Formula; Symmetry; Method; Volume [Å³ per atom]
Ba₂Ru₃O₈; C2/m, no. 12; GGA-PBEsol; 14.5